Computed values

- Y-substituted tetragonal HfO2 (P42/nmc) at 12.5% of cation sites with compensating vacancies at 3.12% of O sites, in a clustered configuration with the dopants on neighbouring sites, no external stress, supercell composition Hf28Y4O62: PBEsol (remark: the same calculation in r2SCAN+rVV10 missed its lab check; the tetragonal cell has distorted in this method) energy above the polar orthorhombic phase (Pca2_1) -5.1 meV per formula unit
- tetragonal (P42/nmc) Hf0.25Zr0.75O2 with Mg on 6.25% of the cation sites and compensating vacancies on 3.12% of the O sites, stress-free, one quasi-random Zr23Hf7Mg2O62 cell: PBEsol (remark: the same calculation in r2SCAN+rVV10 missed its lab check) energy above the polar orthorhombic phase (Pca2_1) -6.1 meV per formula unit
- monoclinic (P21/c) ZrO2 with S on 3.12% of the anion sites, stress-free, Zr32O62S2 cell: r²SCAN (remark: not checked against measurements) energy above the polar orthorhombic phase (Pca2_1) -55.4 meV per formula unit
- P21/c monoclinic phase of HfO2 with Sc dopants on 3.12% of cation sites and P co-dopants on 3.12%, fully relaxed Hf30ScPO64 supercell, one special quasi-random structure: r²SCAN (remark: not checked against measurements) energy above the polar orthorhombic phase (Pca2_1) -61.3 meV per formula unit